Simulation summary

Crystal & Symmetry & Functional & Result \\
\hline
AgRuF$_{7}$ & P2$_{1}$/c, monoclinic & r2SCAN+rVV10 shifted to the HSE06 gap & calculated onset energy in excess of the band gap E$_{g}$ 0.00 eV; photon energy at which the direct absorption coefficient reaches 10 μm⁻¹ 2.67 eV; α$_{dir}$(589 nm) 0.00 per μm; theoretical maximum power conversion efficiency of a 0.5 μm thick solar cell from direct absorption 9.4 % \\
BiInV$_{2}$O$_{8}$ & P-3m1, trigonal & r2SCAN & modulus of rigidity 27.9 GPa; Young's modulus E 77.0 GPa; Poisson's ratio 0.38; ρ$_{calc}$ 5.08 g cm⁻³; bulk modulus (K) 105 GPa; A$_{U}$ 0.87 \\